[optB86b-vdW] In2SeS, sheet: ionization potential = 6.29 eV
[SCAN] Ga4Se3S, cadmium at the gallium position (site 4 of 4) in a sheet, sublattice concentration 1/16 (remark: doubtful): ionization potential = 5.94 eV
[TPSS] lithium iodide (P6_3mc, No. 186), (10-10) face, slab thickness = 11.9 Å: ionization potential = 6.65 eV [expt.: LiI (Fm-3m): ionisation energy = 7.3 eV (photoemission threshold)]
[PBE+D3(BJ)] MgBrI (P3m1, No. 156), isolated sheet, 2L (remark: doubtful): ionization potential = 6.20 eV